DFT results

PBEsol run on WRh4Al3 (P4/mmm) finished: bulk modulus = 238 GPa
optB88-vdW run on tetragonal Ba3InO4F (#140) finished: calculated smallest direct gap = 3.309 eV
HISS+SOC run on L10 VRh finished: density of states within about 0.2 eV of the Fermi level = 0.739 states/eV per atom, mean Fermi velocity = 6.074 10⁵ m/s
r²SCAN+D3(BJ) run on tetragonal Pt4Au (#87) finished: density of states within about 0.2 eV of the Fermi level = 1.300 states/eV per atom
mBEEF run on Gd3CoSn (Pm-3m) finished: energy of formation = -0.35 eV per atom
PBEsol run on Ca2ScTaO6 (Fm-3m) (remark: doubtful) finished: hole mass (harmonic mean over directions) = 1.250 m_e
HSE06 run on rhombohedral ordered Hg0.2Zn0.8Te (#160), at 1 gigapascals finished: calculated smallest direct gap = 1.358 eV
WC run on Sc4InAl3N8 (R3m) (remark: doubtful: it includes the strain energy of another functional's geometry) finished: energy of formation = -1.68 eV per atom
PET-MAD-S 1.6 (machine-learned potential) run on trigonal Ga6P2AsSb3 (#156), [0001] axis strained by +3.6%, remaining dimensions unchanged finished: energy relative to the unstrained cell = 11.74 meV/atom, uniaxial stress, positive in tension = 4.091 GPa
r²SCAN run on trigonal AgAlS2 (#156) finished: lowest optical phonon at the zone centre (negative if imaginary) = 34.46 cm⁻¹
LDA run on monoclinic Ba6S5Te (#12) (remark: doubtful) finished: mean electron mass = 0.41 electron masses
optPBE-vdW run on orthorhombic W2IrNi (#47) finished: density of states within about 0.4 eV of the Fermi level = 0.713 states/eV per atom
LDA run on Ba4Au2CuAgAs4 (Imm2) finished: density of states within about 0.4 eV of the Fermi level = 0.128 states/eV per atom, energy of mixing from Ba2AuCuAs2 and Ba2AuAgAs2 in the P-6m2 structure = -2.828 meV/atom
SevenNet-l3i5 (machine-learned potential) run on tetragonal Cd8Al (#139) finished: energy of formation = 0.05 eV per atom
SCAN+rVV10 run on BaSrPt2Ga2 (P-3m1) finished: volume = 24.6 Å³ per atom
TM run on tetragonal Rh2Cu (#139) finished: volume = 13.1 Å³ per atom
PBEsol+SOC run on hexagonal Fe6SiGe2 (#189) finished: density of states within about 0.2 eV of the Fermi level = 0.664 states/eV per atom, largest spin moment on one atom = 2.250 μB, largest orbital moment on one atom, in size = 0.058 μB
SCAN run on In2Te5(I) (remark: doubtful: it includes the strain energy of another functional's geometry) finished: energy of formation = -0.27 eV per atom [measured: In2Te5 (phase not stated): formation enthalpy -175.3 kJ/mol (298.15 K)]
r²SCAN+SOC run on rhombohedral Ti2Si5C7 (#160) finished: calculated band gap = 1.30 eV
HSE06 run on cubic Ni2ZnSb (#225) (remark: without LO-TO splitting) finished: top optical phonon = 176 cm⁻¹
HSE06 run on monoclinic Ba2HgO2Br2 (#12) finished: calculated band gap = 4.91 eV
HSE06 run on Ag2MgGeTe4 (I-4) finished: mean electron mass = 0.13 electron masses
PBEsol run on ZnAt2 (I-42d) finished: hole mass (harmonic mean over directions) = 0.378 m_e, shear modulus (Hill average) = 6.62 GPa, Young's modulus (Hill average) = 16.38 GPa, elastic constant C11 = 15.84 GPa, elastic constant C12 = 3.53 GPa, elastic constant C13 = 10.51 GPa
r²SCAN run on tetragonal SrScGa (#129) finished: volume = 28.7 Å³ per atom